Relaxed structures from a DFT study of these cases:
- tricarbonyl(2,3-dimethylbutadiene)ruthenium adsorbed on 4H-SiC(0001), with one H on each top Si atom
- the reaction Ru(dmbd)(CO)3 → Ru(dmbd)(CO)2* + CO (Ru(dmbd)(CO)3 = tricarbonyl(2,3-dimethylbutadiene)ruthenium) on 4H-SiC(0001), with one H on each top Si atom
- the reaction Si-H* + Ru(dmbd)(CO)3 → Si-Ru(CO)3(dmbd·H)* (Ru(dmbd)(CO)3 = tricarbonyl(2,3-dimethylbutadiene)ruthenium) on 4H-SiC(0001), with one H on each top Si atom

They can include metastable forms and reference structures, such as a clean host or a free molecule. Learned potentials proposed many of the starting structures, and made any amorphous part.

A slab (C57H34O3RuSi48), relaxed in r2SCAN+rVV10 with the first 36 atoms held:
143
Lattice="10.6518 0 0 -5.3259 9.2248 0 0 0 32.5" pbc="T T F"
H 0 0 6
H 5.326 0 6
H 2.663 1.537 6
H 7.989 1.537 6
H 0 3.075 6
H 5.326 3.075 6
H -2.663 4.612 6
H 2.663 4.612 6
H 0 6.15 6
H 5.326 6.15 6
H -2.663 7.687 6
H 2.663 7.687 6
C 0 0 7.098
C 5.326 0 7.098
C 2.663 1.537 7.098
C 7.989 1.537 7.098
C 0 3.075 7.098
C 5.326 3.075 7.098
C -2.663 4.612 7.098
C 2.663 4.612 7.098
C 0 6.15 7.098
C 5.326 6.15 7.098
C -2.663 7.687 7.098
C 2.663 7.687 7.098
Si 3.551 0 7.729
Si 8.876 0 7.729
Si 0.888 1.537 7.729
Si 6.214 1.537 7.729
Si -1.775 3.075 7.729
Si 3.551 3.075 7.729
Si 0.888 4.612 7.729
Si 6.214 4.612 7.729
Si -1.775 6.15 7.729
Si 3.551 6.15 7.729
Si -4.438 7.687 7.729
Si 0.888 7.687 7.729
C 3.551 0 9.617
C 8.877 0 9.617
C 0.888 1.537 9.617
C 6.214 1.538 9.617
C -1.775 3.075 9.617
C 3.551 3.075 9.617
C 0.888 4.612 9.617
C 6.214 4.612 9.617
C -1.775 6.15 9.617
C 3.551 6.15 9.617
C -4.438 7.687 9.617
C 0.888 7.687 9.617
Si 0 0 10.246
Si 5.326 0 10.245
Si 2.663 1.537 10.246
Si 7.989 1.538 10.246
Si 0 3.075 10.246
Si 5.326 3.075 10.246
Si -2.663 4.612 10.246
Si 2.663 4.612 10.246
Si 0.001 6.149 10.245
Si 5.326 6.15 10.246
Si -2.663 7.687 10.245
Si 2.663 7.687 10.246
C 0 0 12.13
C 5.326 0 12.128
C 2.663 1.537 12.129
C 7.99 1.538 12.129
C 0 3.075 12.13
C 5.326 3.075 12.129
C -2.663 4.612 12.13
C 2.664 4.612 12.13
C 0.001 6.149 12.128
C 5.326 6.15 12.13
C -2.664 7.687 12.128
C 2.664 7.687 12.129
Si 1.775 0 12.764
Si 7.102 0 12.762
Si -0.887 1.537 12.765
Si 4.438 1.538 12.763
Si 1.776 3.075 12.764
Si 7.101 3.075 12.764
Si -0.887 4.612 12.764
Si 4.439 4.612 12.765
Si -3.55 6.15 12.765
Si 1.776 6.15 12.764
Si -0.888 7.687 12.761
Si 4.439 7.687 12.765
C -0.889 7.686 14.65
C 1.775 0 14.656
C 7.103 0 14.653
C -0.887 1.538 14.657
C 4.438 1.537 14.654
C 1.776 3.075 14.657
C 7.101 3.075 14.657
C -0.887 4.612 14.657
C 4.439 4.612 14.659
C -3.55 6.15 14.658
C 1.776 6.15 14.657
C 4.439 7.687 14.657
Si 0.001 0 15.274
Si 2.664 1.537 15.274
Si 7.989 1.537 15.273
Si 0 3.075 15.274
Si 5.326 3.072 15.274
Si -2.663 4.613 15.273
Si 2.663 4.612 15.273
Si -0.001 6.152 15.269
Si 5.326 6.15 15.275
Si -2.662 7.688 15.272
Si 2.663 7.689 15.274
Si 0 9.222 15.266
H 0 9.21 16.75
H 0.001 0 16.765
H 2.664 1.538 16.764
H 7.99 1.537 16.763
H 0.001 3.078 16.765
H 5.326 3.066 16.766
H -2.661 4.613 16.765
H 2.662 4.612 16.765
H -0.005 6.157 16.761
H 5.327 6.151 16.766
H -2.658 7.693 16.763
H 2.661 7.694 16.764
H 1.657 6.243 18.631
H 4.414 0.827 18.695
H 6.405 0.766 18.663
H -1.698 6.335 18.684
C 6.748 0.023 19.373
C 4.051 0.104 19.416
H 7.825 0.009 19.506
C -0.676 8.022 19.497
C 0.75 7.979 19.475
H 2.981 0.153 19.585
C 1.527 6.704 19.615
C -1.522 6.794 19.662
H 2.523 6.905 20.012
H -2.495 7.054 20.078
H -1.064 6.042 20.303
H 1.04 5.976 20.261
Ru 5.428 0.075 21.132
C 5.49 1.97 21.375
O 5.529 3.113 21.439
C 1.501 8.786 22.332
C -1.28 8.873 22.384
O 2.368 8.466 23.009
O -2.135 8.614 23.101

A slab (C57H34O3RuSi48), relaxed in r2SCAN+rVV10 with the first 36 atoms held:
143
Lattice="10.6518 0 0 -5.3259 9.2248 0 0 0 32.5" pbc="T T F"
H 0 0 6
H 5.326 0 6
H 2.663 1.537 6
H 7.989 1.537 6
H 0 3.075 6
H 5.326 3.075 6
H -2.663 4.612 6
H 2.663 4.612 6
H 0 6.15 6
H 5.326 6.15 6
H -2.663 7.687 6
H 2.663 7.687 6
C 0 0 7.098
C 5.326 0 7.098
C 2.663 1.537 7.098
C 7.989 1.537 7.098
C 0 3.075 7.098
C 5.326 3.075 7.098
C -2.663 4.612 7.098
C 2.663 4.612 7.098
C 0 6.15 7.098
C 5.326 6.15 7.098
C -2.663 7.687 7.098
C 2.663 7.687 7.098
Si 3.551 0 7.729
Si 8.876 0 7.729
Si 0.888 1.537 7.729
Si 6.214 1.537 7.729
Si -1.775 3.075 7.729
Si 3.551 3.075 7.729
Si 0.888 4.612 7.729
Si 6.214 4.612 7.729
Si -1.775 6.15 7.729
Si 3.551 6.15 7.729
Si -4.438 7.687 7.729
Si 0.888 7.687 7.729
C 3.551 0 9.617
C 8.877 0 9.617
C 0.888 1.537 9.617
C 6.214 1.537 9.617
C -1.775 3.075 9.617
C 3.551 3.075 9.617
C 0.888 4.612 9.617
C 6.214 4.612 9.617
C -1.775 6.15 9.617
C 3.551 6.15 9.617
C -4.438 7.687 9.617
C 0.888 7.687 9.617
Si 0 0 10.246
Si 5.326 0 10.246
Si 2.663 1.537 10.246
Si 7.989 1.538 10.246
Si 0 3.075 10.246
Si 5.326 3.074 10.246
Si -2.663 4.612 10.246
Si 2.663 4.612 10.245
Si 0 6.15 10.246
Si 5.326 6.15 10.245
Si -2.663 7.687 10.246
Si 2.663 7.687 10.246
C 0 0 12.129
C 5.326 0 12.13
C 2.663 1.537 12.129
C 7.989 1.538 12.13
C 0 3.075 12.13
C 5.326 3.074 12.129
C -2.663 4.612 12.129
C 2.663 4.613 12.128
C 0 6.15 12.129
C 5.326 6.15 12.129
C -2.663 7.688 12.129
C 2.663 7.687 12.129
Si 1.775 0 12.764
Si 7.102 0 12.764
Si -0.887 1.537 12.766
Si 4.438 1.537 12.766
Si 1.776 3.075 12.763
Si 7.102 3.075 12.765
Si -0.888 4.612 12.764
Si 4.438 4.611 12.761
Si -3.55 6.15 12.763
Si 1.775 6.15 12.764
Si -0.887 7.687 12.764
Si 4.438 7.688 12.762
C 1.775 0 14.655
C 7.102 0 14.655
C -0.887 1.537 14.659
C 4.438 1.537 14.659
C 1.776 3.076 14.653
C 7.102 3.075 14.658
C -0.888 4.613 14.656
C 4.438 4.61 14.652
C 1.775 6.15 14.656
C -3.55 6.15 14.655
C -0.887 7.687 14.657
C 4.438 7.687 14.655
Si 0.001 -0.001 15.274
Si 5.327 0 15.277
Si 2.662 1.539 15.274
Si 7.989 1.537 15.277
Si 0.002 3.077 15.275
Si 5.326 3.074 15.274
Si -2.662 4.612 15.273
Si 2.663 4.612 15.271
Si -0.001 6.15 15.273
Si 5.325 6.147 15.26
Si -2.663 7.689 15.272
Si 2.662 7.688 15.271
H 5.32 6.135 16.749
H 2.652 1.543 16.763
H 7.988 1.534 16.767
H 0.008 3.085 16.762
H 5.324 3.08 16.765
H -2.663 4.615 16.765
H 2.667 4.613 16.763
H -0.002 6.15 16.765
H -2.665 7.692 16.763
H 2.662 7.687 16.762
H -5.32 9.214 16.766
H 0.008 9.221 16.764
H 6.621 6.482 18.532
H 4.663 7.257 18.554
O 3.784 0.341 19.108
O -0.53 1.904 19.146
H -2.525 6.3 19.439
C 7.041 6.21 19.499
C 4.191 7.293 19.534
H 3.425 8.07 19.517
C 2.813 0.248 19.711
C 0.173 1.215 19.736
H 6.811 5.155 19.677
H 3.684 6.336 19.695
C 6.503 7.041 20.624
C 5.168 7.542 20.643
Ru 1.245 0.027 20.779
H -2.263 7.169 21.647
C -3.315 7.419 21.732
H 3.856 8.866 21.715
C 4.814 8.362 21.77
C 1.699 1.215 22.207
H -3.698 7.369 22.744
H 5.098 8.063 22.771
O 1.954 1.887 23.099

A slab (C57H34O3RuSi48), relaxed in r2SCAN+rVV10 with the first 36 atoms held:
143
Lattice="10.6518 0 0 -5.3259 9.2248 0 0 0 32.5" pbc="T T F"
H 0 0 6
H 5.326 0 6
H 2.663 1.537 6
H 7.989 1.537 6
H 0 3.075 6
H 5.326 3.075 6
H -2.663 4.612 6
H 2.663 4.612 6
H 0 6.15 6
H 5.326 6.15 6
H -2.663 7.687 6
H 2.663 7.687 6
C 0 0 7.098
C 5.326 0 7.098
C 2.663 1.537 7.098
C 7.989 1.537 7.098
C 0 3.075 7.098
C 5.326 3.075 7.098
C -2.663 4.612 7.098
C 2.663 4.612 7.098
C 0 6.15 7.098
C 5.326 6.15 7.098
C -2.663 7.687 7.098
C 2.663 7.687 7.098
Si 3.551 0 7.729
Si 8.876 0 7.729
Si 0.888 1.537 7.729
Si 6.214 1.537 7.729
Si -1.775 3.075 7.729
Si 3.551 3.075 7.729
Si 0.888 4.612 7.729
Si 6.214 4.612 7.729
Si -1.775 6.15 7.729
Si 3.551 6.15 7.729
Si -4.438 7.687 7.729
Si 0.888 7.687 7.729
C 3.551 0 9.617
C 8.877 0 9.617
C 0.888 1.537 9.617
C 6.214 1.537 9.617
C -1.775 3.075 9.617
C 3.551 3.075 9.617
C 0.888 4.612 9.617
C 6.214 4.612 9.617
C -1.775 6.15 9.617
C 3.551 6.15 9.617
C -4.438 7.687 9.617
C 0.888 7.687 9.617
Si 0 0 10.246
Si 5.326 0 10.246
Si 2.663 1.537 10.246
Si 7.989 1.537 10.246
Si 0 3.075 10.246
Si 5.326 3.075 10.246
Si -2.663 4.612 10.246
Si 2.663 4.612 10.246
Si 0 6.15 10.246
Si 5.326 6.15 10.246
Si -2.663 7.687 10.246
Si 2.663 7.687 10.246
C 0 0 12.129
C 5.326 0 12.129
C 2.663 1.537 12.129
C 7.989 1.537 12.129
C 0 3.075 12.13
C 5.326 3.075 12.129
C -2.663 4.612 12.129
C 2.663 4.612 12.13
C 0 6.15 12.129
C 5.326 6.15 12.129
C -2.663 7.687 12.13
C 2.663 7.687 12.129
Si 1.775 0 12.765
Si 7.101 0 12.764
Si -0.887 1.537 12.764
Si 4.438 1.537 12.764
Si 1.776 3.075 12.764
Si 7.101 3.075 12.762
Si -0.887 4.612 12.764
Si 4.438 4.612 12.764
Si -3.55 6.15 12.764
Si 1.775 6.15 12.765
Si -0.888 7.687 12.765
Si 4.438 7.688 12.763
C 1.775 0 14.658
C 7.101 0 14.656
C -0.887 1.537 14.657
C 4.438 1.537 14.655
C 1.776 3.075 14.657
C 7.101 3.074 14.653
C -0.887 4.612 14.655
C 4.438 4.612 14.656
C -3.55 6.15 14.656
C 1.775 6.15 14.657
C -0.888 7.687 14.658
C 4.437 7.689 14.653
Si 0 -0.001 15.274
Si 5.326 0 15.272
Si 2.664 1.537 15.274
Si 7.988 1.539 15.271
Si 0 3.075 15.271
Si 5.327 3.074 15.273
Si -2.663 4.611 15.272
Si 2.664 4.613 15.275
Si 0 6.149 15.275
Si 5.325 6.151 15.267
Si -2.663 7.687 15.275
Si 2.663 7.687 15.273
H 5.325 0.001 16.763
H 2.666 1.538 16.765
H 7.988 1.543 16.763
H 0.002 3.076 16.763
H 5.329 3.071 16.761
H 2.665 4.613 16.766
H 7.989 4.608 16.761
H -0.002 6.146 16.766
H 5.319 6.162 16.756
H -2.664 7.685 16.766
H 2.663 7.688 16.762
H 5.324 9.222 16.765
H 6.226 1.485 18.737
H 4.861 5.013 18.697
H 6.557 6.051 18.705
H -1.572 3.231 18.753
C 4.93 4.218 19.43
C 7.229 5.626 19.441
C 6.144 3.452 19.552
H 4.003 3.673 19.574
C 7.359 4.197 19.558
H -2.518 6.204 19.594
C 6.103 1.962 19.715
C -1.948 3.555 19.73
H 5.137 1.647 20.112
H -1.232 4.272 20.131
H 6.886 1.58 20.37
H 8.684 2.684 20.383
Ru 6.049 4.959 21.173
C 5.059 6.581 21.387
O 4.464 7.558 21.438
C 5.089 3.848 22.4
C 7.469 5.298 22.41
O 4.496 3.158 23.096
O -2.301 5.506 23.109

A slab (C57H34O3RuSi48), relaxed in r2SCAN+rVV10 with the first 36 atoms held:
143
Lattice="10.6518 0 0 -5.3259 9.2248 0 0 0 32.5" pbc="T T F"
H 0 0 6
H 5.326 0 6
H 2.663 1.537 6
H 7.989 1.537 6
H 0 3.075 6
H 5.326 3.075 6
H -2.663 4.612 6
H 2.663 4.612 6
H 0 6.15 6
H 5.326 6.15 6
H -2.663 7.687 6
H 2.663 7.687 6
C 0 0 7.098
C 5.326 0 7.098
C 2.663 1.537 7.098
C 7.989 1.537 7.098
C 0 3.075 7.098
C 5.326 3.075 7.098
C -2.663 4.612 7.098
C 2.663 4.612 7.098
C 0 6.15 7.098
C 5.326 6.15 7.098
C -2.663 7.687 7.098
C 2.663 7.687 7.098
Si 3.551 0 7.729
Si 8.876 0 7.729
Si 0.888 1.537 7.729
Si 6.214 1.537 7.729
Si -1.775 3.075 7.729
Si 3.551 3.075 7.729
Si 0.888 4.612 7.729
Si 6.214 4.612 7.729
Si -1.775 6.15 7.729
Si 3.551 6.15 7.729
Si -4.438 7.687 7.729
Si 0.888 7.687 7.729
C 3.551 0 9.617
C 8.877 0 9.617
C 0.888 1.538 9.617
C 6.214 1.537 9.617
C -1.775 3.075 9.617
C 3.551 3.075 9.617
C 0.888 4.612 9.617
C 6.214 4.612 9.617
C -1.775 6.15 9.617
C 3.551 6.15 9.617
C -4.438 7.687 9.617
C 0.888 7.687 9.617
Si 0 0 10.246
Si 5.326 0 10.245
Si 2.663 1.537 10.246
Si 7.989 1.538 10.246
Si 0 3.075 10.246
Si 5.326 3.075 10.246
Si -2.663 4.612 10.247
Si 2.663 4.612 10.245
Si 0 6.149 10.246
Si 5.327 6.15 10.246
Si -2.663 7.687 10.246
Si 2.663 7.687 10.245
C 0 0.001 12.129
C 5.326 0 12.128
C 2.663 1.537 12.129
C 7.989 1.538 12.13
C 0 3.075 12.13
C 5.327 3.075 12.129
C -2.663 4.612 12.131
C 2.663 4.612 12.129
C 0 6.149 12.129
C 5.327 6.149 12.129
C -2.663 7.687 12.13
C 2.663 7.687 12.129
Si 1.775 0 12.765
Si 7.101 0 12.761
Si -0.888 1.537 12.766
Si 4.438 1.538 12.763
Si 1.775 3.074 12.763
Si 7.102 3.075 12.765
Si -0.888 4.612 12.766
Si 4.439 4.612 12.762
Si -3.55 6.15 12.766
Si 1.776 6.149 12.763
Si -0.888 7.687 12.763
Si 4.44 7.687 12.762
C 1.775 0 14.657
C 7.1 0 14.652
C -0.888 1.537 14.66
C 4.438 1.538 14.655
C 1.775 3.074 14.654
C 7.101 3.075 14.657
C -0.887 4.613 14.659
C 4.438 4.611 14.653
C -3.551 6.15 14.659
C 1.777 6.149 14.656
C -0.887 7.687 14.655
C 4.44 7.688 14.653
Si 0 0 15.275
Si 5.325 0 15.268
Si 2.663 1.537 15.273
Si 7.987 1.536 15.275
Si 0.001 3.075 15.277
Si 5.326 3.075 15.272
Si -2.663 4.612 15.278
Si 2.664 4.61 15.269
Si 5.324 6.149 15.273
Si 0.001 6.151 15.273
Si -2.662 7.687 15.277
Si 2.666 7.689 15.262
H 5.322 0.002 16.759
H 2.663 1.539 16.764
H 7.975 1.527 16.763
H 0.009 3.079 16.765
H 5.323 3.076 16.763
H 2.665 4.604 16.759
H 7.989 4.611 16.768
H 5.31 6.145 16.762
H 0.007 6.156 16.765
H -2.654 7.691 16.765
H 2.678 7.698 16.753
H 5.323 9.219 16.766
H 2.437 6.361 18.559
H 1.408 8.17 18.56
O 9.451 1.936 19.091
O 6.406 7.237 19.092
H 6.339 0.404 19.475
H 3.537 5.306 19.453
C 2.631 5.908 19.529
C 1.101 8.544 19.535
C 9.499 0.955 19.683
H 1.803 5.226 19.75
C 5.577 7.766 19.683
H 0.103 8.145 19.744
C 2.758 6.917 20.63
C 2.041 8.15 20.634
Ru 4.216 8.589 20.741
H 7.205 0.803 21.667
H 4.313 5.843 21.655
C 3.657 6.703 21.732
C 2.303 9.032 21.738
C -0.004 0.008 22.16
H 3.339 6.925 22.743
H 2.341 8.643 22.748
O 0.623 0.371 23.046

A slab (C57H34O3RuSi48), relaxed in r2SCAN+rVV10 with the first 36 atoms held:
143
Lattice="10.6518 0 0 -5.3259 9.2248 0 0 0 32.5" pbc="T T F"
H 0 0 6
H 5.326 0 6
H 2.663 1.537 6
H 7.989 1.537 6
H 0 3.075 6
H 5.326 3.075 6
H -2.663 4.612 6
H 2.663 4.612 6
H 0 6.15 6
H 5.326 6.15 6
H -2.663 7.687 6
H 2.663 7.687 6
C 0 0 7.098
C 5.326 0 7.098
C 2.663 1.537 7.098
C 7.989 1.537 7.098
C 0 3.075 7.098
C 5.326 3.075 7.098
C -2.663 4.612 7.098
C 2.663 4.612 7.098
C 0 6.15 7.098
C 5.326 6.15 7.098
C -2.663 7.687 7.098
C 2.663 7.687 7.098
Si 3.551 0 7.729
Si 8.876 0 7.729
Si 0.888 1.537 7.729
Si 6.214 1.537 7.729
Si -1.775 3.075 7.729
Si 3.551 3.075 7.729
Si 0.888 4.612 7.729
Si 6.214 4.612 7.729
Si -1.775 6.15 7.729
Si 3.551 6.15 7.729
Si -4.438 7.687 7.729
Si 0.888 7.687 7.729
C 3.551 0 9.617
C 8.877 0 9.617
C 0.888 1.538 9.617
C 6.214 1.537 9.617
C -1.775 3.075 9.617
C 3.551 3.075 9.617
C 0.888 4.612 9.617
C 6.214 4.612 9.617
C -1.775 6.15 9.617
C 3.551 6.15 9.617
C -4.438 7.687 9.617
C 0.888 7.687 9.617
Si 0.001 0 10.245
Si 5.326 0 10.246
Si 2.664 1.537 10.246
Si 7.989 1.537 10.246
Si 0 3.075 10.246
Si 5.327 3.074 10.246
Si -2.662 4.612 10.246
Si 2.663 4.612 10.246
Si 0 6.149 10.246
Si 5.327 6.15 10.245
Si -2.662 7.687 10.246
Si 2.663 7.687 10.245
C 0.001 0.001 12.128
C 5.327 0 12.13
C 2.664 1.537 12.13
C 7.99 1.537 12.13
C 0 3.075 12.13
C 5.327 3.074 12.129
C -2.662 4.612 12.13
C 2.663 4.612 12.129
C 0 6.149 12.13
C 5.327 6.15 12.128
C -2.662 7.687 12.129
C 2.663 7.687 12.128
Si 1.776 0 12.764
Si 7.102 0 12.764
Si -0.887 1.537 12.765
Si 4.439 1.537 12.765
Si 1.776 3.075 12.765
Si 7.102 3.075 12.765
Si -0.887 4.612 12.766
Si 4.439 4.611 12.762
Si -3.55 6.15 12.763
Si 1.776 6.149 12.763
Si -0.887 7.687 12.764
Si 4.439 7.688 12.761
C 1.776 0 14.656
C 7.102 0 14.657
C -0.887 1.537 14.657
C 4.439 1.537 14.658
C 1.776 3.075 14.657
C 7.102 3.075 14.658
C -0.888 4.612 14.659
C 4.439 4.611 14.652
C 1.776 6.149 14.656
C -3.55 6.15 14.654
C -0.886 7.687 14.656
C 4.438 7.689 14.65
Si 5.327 -0.001 15.274
Si 2.663 1.537 15.274
Si 7.99 1.537 15.273
Si 0.001 3.074 15.275
Si 5.326 3.075 15.274
Si -2.664 4.614 15.274
Si 2.666 4.611 15.272
Si 0.001 6.15 15.274
Si 5.324 6.151 15.266
Si -2.662 7.687 15.272
Si 2.665 7.686 15.269
Si -5.325 9.223 15.273
H 5.311 6.156 16.75
H 2.662 1.536 16.766
H 7.99 1.536 16.765
H 0.001 3.073 16.766
H 5.325 3.077 16.764
H 2.672 4.61 16.763
H 7.983 4.617 16.766
H 0.004 6.151 16.765
H -2.657 7.689 16.762
H 2.669 7.681 16.76
H 0.003 9.223 16.765
H 5.327 9.219 16.763
H 6.615 6.765 18.626
H 5.755 4.974 18.689
H 3.532 8.996 18.655
H 2.09 6.028 18.751
C 6.129 7.421 19.338
C 4.959 4.988 19.424
C 4.078 6.123 19.518
C 4.697 7.407 19.474
H -4.037 8.384 19.452
H 4.513 4.016 19.607
C 3.925 8.684 19.628
C 2.602 5.944 19.715
H 9.903 0.257 19.986
H 2.386 4.952 20.113
H 3.083 8.593 20.312
H 2.167 6.684 20.385
Ru 5.609 6.235 21.118
C 7.34 5.448 21.321
O -2.268 4.98 21.359
C 5.792 7.713 22.319
C 4.637 5.2 22.4
O -4.762 8.623 23.007
O 4.035 4.564 23.137

A slab (C57H34O3RuSi48), relaxed in r2SCAN+rVV10 with the first 36 atoms held:
143
Lattice="10.6518 0 0 -5.3259 9.2248 0 0 0 32.5" pbc="T T F"
H 0 0 6
H 5.326 0 6
H 2.663 1.537 6
H 7.989 1.537 6
H 0 3.075 6
H 5.326 3.075 6
H -2.663 4.612 6
H 2.663 4.612 6
H 0 6.15 6
H 5.326 6.15 6
H -2.663 7.687 6
H 2.663 7.687 6
C 0 0 7.098
C 5.326 0 7.098
C 2.663 1.537 7.098
C 7.989 1.537 7.098
C 0 3.075 7.098
C 5.326 3.075 7.098
C -2.663 4.612 7.098
C 2.663 4.612 7.098
C 0 6.15 7.098
C 5.326 6.15 7.098
C -2.663 7.687 7.098
C 2.663 7.687 7.098
Si 3.551 0 7.729
Si 8.876 0 7.729
Si 0.888 1.537 7.729
Si 6.214 1.537 7.729
Si -1.775 3.075 7.729
Si 3.551 3.075 7.729
Si 0.888 4.612 7.729
Si 6.214 4.612 7.729
Si -1.775 6.15 7.729
Si 3.551 6.15 7.729
Si -4.438 7.687 7.729
Si 0.888 7.687 7.729
C 3.551 0 9.617
C 8.877 0 9.617
C 0.888 1.537 9.617
C 6.214 1.537 9.617
C -1.775 3.075 9.617
C 3.551 3.075 9.617
C 0.888 4.612 9.617
C 6.214 4.612 9.617
C -1.775 6.15 9.617
C 3.551 6.15 9.617
C -4.438 7.687 9.617
C 0.888 7.687 9.617
Si 0 0 10.246
Si 5.327 0 10.245
Si 2.663 1.537 10.246
Si 7.989 1.537 10.246
Si 0 3.075 10.246
Si 5.326 3.075 10.245
Si -2.662 4.612 10.246
Si 2.663 4.612 10.246
Si 0 6.149 10.246
Si 5.326 6.15 10.246
Si -2.663 7.687 10.246
Si 2.663 7.687 10.246
C 0 0 12.13
C 5.327 0 12.128
C 2.662 1.537 12.129
C 7.989 1.537 12.129
C 0 3.075 12.13
C 5.326 3.075 12.129
C -2.662 4.612 12.129
C 2.663 4.612 12.129
C 0 6.149 12.13
C 5.326 6.15 12.129
C -2.663 7.687 12.129
C 2.663 7.687 12.129
Si 1.775 0 12.766
Si 7.102 0 12.764
Si -0.887 1.538 12.764
Si 4.438 1.536 12.761
Si 1.775 3.075 12.765
Si 7.102 3.075 12.762
Si -0.887 4.612 12.766
Si 4.438 4.613 12.763
Si -3.55 6.15 12.764
Si 1.776 6.15 12.764
Si -0.887 7.687 12.763
Si 4.439 7.688 12.764
C 1.776 0 14.659
C 7.102 0 14.656
C -0.887 1.538 14.655
C 4.437 1.536 14.652
C 1.775 3.075 14.658
C 7.102 3.075 14.655
C -0.888 4.613 14.66
C 4.439 4.613 14.655
C 1.776 6.15 14.656
C -3.55 6.15 14.655
C -0.886 7.688 14.653
C 4.439 7.687 14.656
Si -0.001 0.001 15.277
Si 5.326 0 15.271
Si 2.663 1.537 15.274
Si 7.99 1.537 15.271
Si 0 3.075 15.277
Si 5.325 3.073 15.26
Si -2.664 4.613 15.274
Si 2.663 4.613 15.273
Si 0.001 6.152 15.275
Si 5.328 6.151 15.272
Si -2.66 7.687 15.274
Si 2.664 7.686 15.273
H 5.317 3.062 16.749
H 5.325 0.004 16.762
H 10.644 0.006 16.764
H 2.67 1.539 16.765
H 7.989 1.537 16.762
H -0.002 3.072 16.767
H 2.666 4.614 16.765
H 7.977 4.612 16.766
H 0.005 6.161 16.762
H 5.332 6.151 16.763
H -2.651 7.68 16.763
H 2.664 7.686 16.765
H 4.948 4.353 18.527
H 6.612 3.066 18.557
O -0.761 5.09 19.138
O -4.254 8.078 19.086
H 4.059 5.601 19.409
H 7.916 2.386 19.537
C 6.864 2.675 19.542
C 4.508 4.61 19.489
H 6.275 1.766 19.7
H 3.697 3.9 19.684
C -1.706 5.366 19.727
C -3.853 7.191 19.694
C 6.592 3.654 20.644
C 5.495 4.565 20.615
Ru -3.27 5.722 20.765
H 4.669 6.275 21.622
H 8.391 3.18 21.723
C 5.408 5.487 21.715
C 7.478 3.763 21.771
C -2.463 6.715 22.186
H 5.553 5.139 22.731
H 7.076 3.871 22.771
O -2.007 7.277 23.073

A slab (C56H34O2RuSi48), relaxed in r2SCAN+rVV10 with the first 36 atoms held:
141
Lattice="10.6518 0 0 -5.3259 9.2248 0 0 0 32.5" pbc="T T F"
H 0 0 6
H 5.326 0 6
H 2.663 1.537 6
H 7.989 1.537 6
H 0 3.075 6
H 5.326 3.075 6
H -2.663 4.612 6
H 2.663 4.612 6
H 0 6.15 6
H 5.326 6.15 6
H -2.663 7.687 6
H 2.663 7.687 6
C 0 0 7.098
C 5.326 0 7.098
C 2.663 1.537 7.098
C 7.989 1.537 7.098
C 0 3.075 7.098
C 5.326 3.075 7.098
C -2.663 4.612 7.098
C 2.663 4.612 7.098
C 0 6.15 7.098
C 5.326 6.15 7.098
C -2.663 7.687 7.098
C 2.663 7.687 7.098
Si 3.551 0 7.729
Si 8.877 0 7.729
Si 0.888 1.537 7.729
Si 6.214 1.537 7.729
Si -1.775 3.075 7.729
Si 3.551 3.075 7.729
Si 0.888 4.612 7.729
Si 6.213 4.612 7.729
Si -1.775 6.15 7.729
Si 3.551 6.15 7.729
Si -4.438 7.687 7.729
Si 0.888 7.687 7.729
C 8.877 0 9.617
C 0.888 1.537 9.616
C 6.213 1.538 9.616
C -1.776 3.076 9.616
C 3.55 3.074 9.617
C 0.889 4.612 9.616
C 6.213 4.612 9.617
C -1.775 6.15 9.617
C 3.551 6.15 9.617
C -4.438 7.687 9.617
C 0.889 7.688 9.616
C -1.776 9.223 9.617
Si 0 0 10.246
Si 5.326 0.001 10.244
Si 2.663 1.536 10.246
Si 7.988 1.538 10.244
Si 0 3.075 10.243
Si 5.325 3.075 10.246
Si -2.664 4.614 10.247
Si 2.664 4.612 10.246
Si 5.327 6.15 10.246
Si 0.001 6.15 10.244
Si -2.664 7.686 10.248
Si 2.664 7.687 10.246
C 0 0 12.131
C 5.326 0.001 12.126
C 2.663 1.535 12.129
C 7.988 1.538 12.126
C 0 3.075 12.123
C 5.325 3.075 12.129
C -2.665 4.614 12.132
C 2.664 4.612 12.131
C 5.326 6.15 12.132
C 0.002 6.15 12.125
C -2.665 7.685 12.134
C 2.664 7.687 12.13
Si 1.775 0 12.769
Si 7.101 0.001 12.761
Si -0.889 1.54 12.76
Si 4.438 1.537 12.765
Si 1.774 3.072 12.76
Si 7.101 3.074 12.764
Si -0.886 4.612 12.758
Si 4.44 4.612 12.765
Si 7.098 6.15 12.774
Si 1.776 6.15 12.764
Si -0.886 7.688 12.759
Si 4.44 7.687 12.764
C -0.889 1.542 14.648
C 1.774 3.071 14.647
C -0.885 4.613 14.642
C -0.884 7.687 14.643
C 7.101 0.002 14.651
C 4.438 1.537 14.656
C 7.101 3.073 14.653
C 4.441 4.612 14.662
C 1.777 6.15 14.661
C 7.094 6.149 14.682
C 4.44 7.688 14.66
C -3.551 9.224 14.665
Si -0.004 0.009 15.274
Si 2.663 1.539 15.279
Si 7.99 1.538 15.272
Si 0 3.077 15.267
Si 5.33 3.07 15.28
Si -2.655 4.604 15.273
Si 2.661 4.605 15.262
Si -0.005 6.15 15.265
Si 5.313 6.152 15.276
Si -2.652 7.689 15.278
Si 2.663 7.693 15.27
Si 0 9.223 15.27
H 2.676 4.574 16.745
H 10.609 0.028 16.758
H 7.992 1.534 16.762
H 2.665 1.553 16.768
H 0.002 3.083 16.758
H 5.329 3.071 16.77
H -2.613 4.582 16.751
H 5.225 6.146 16.815
H -0.032 6.151 16.754
H -2.597 7.679 16.758
H 2.687 7.712 16.757
H 0.002 9.213 16.761
H 1.747 5.606 18.21
H 1.759 7.298 18.732
C -4.24 7.913 18.723
H 3.513 4.072 18.8
Ru 5.435 6.312 18.808
C 6.894 5.139 18.94
O -3.651 8.894 18.877
C 1.943 6.272 19.046
O 7.743 4.447 19.304
C 3.975 4.785 19.475
C 3.307 6.049 19.618
H 2.924 8.821 19.597
H 1.209 6.031 19.822
H 4.437 4.318 20.339
C 3.996 7.073 20.308
C 3.467 8.467 20.474
H 4.284 9.161 20.668
C 5.267 6.669 20.874
H 5.881 7.459 21.297
H 2.785 8.516 21.329
H 5.326 5.741 21.436
